Simulation summary

We ran r²SCAN on CaCN2 [R-3m] and found that its crystal density is 2.28 g/cm³. In experiments on it, the density is 2.29 g/cm³ (trigonal, 293 K). When In3Sn intermetallic [Pm-3m, No. 221] is calculated with r²SCAN, the crystal density is 7.24 g/cm³, the E_coh per atom is 2.55 eV atom⁻¹ and the total density of states (TDOS) at E_F is 0.48 per eV per atom. We ran r²SCAN on omeiite (OsAs2) and found that its crystal density is 11.04 g/cm³, its E_compound − E_competing phases is -184 meV per atom and its E_coh per atom is 4.90 eV atom⁻¹. Experimentally, it has a density of 11.19 g/cm³ (marcasite, from X-ray cell). We ran r2SCAN+D4 on scandium oxyiodide [R-3m, No. 166] and found that its crystal density is 5.06 g/cm³ and its E_compound − E_competing phases is 99 meV per atom. We ran r²SCAN on cesium nickel sulfide (Cs2Ni3S4) [P63/mmc, No. 194] and found that its crystal density is 4.19 g/cm³, its E_compound − E_competing phases is -107 meV per atom and its E_coh per atom is 3.92 eV atom⁻¹. We ran r²SCAN on YBeAl3 intermetallic [I4mm, No. 107] and found that its crystal density is 3.41 g/cm³, its E_compound − E_competing phases is 44 meV per atom, its E_coh per atom is 4.08 eV atom⁻¹ and its total density of states (TDOS) at E_F is 0.25 per eV per atom. When marcasite-type ruthenium diarsenide [Pnnm, No. 58] is calculated with r2SCAN+rVV10, the crystal density is 8.31 g/cm³, the E_compound − E_competing phases is -143 meV per atom and the E_coh per atom is 4.74 eV atom⁻¹. As measured, RuAs2 (Pnnm) has a density of 8.364 g/cm³ (loellingite, 298 K). We ran r²SCAN on PbGeP2Se6 [P21, No. 4] and found that its crystal density is 5.05 g/cm³, its E_compound − E_competing phases is 41 meV per atom and its E_coh per atom is 3.15 eV atom⁻¹.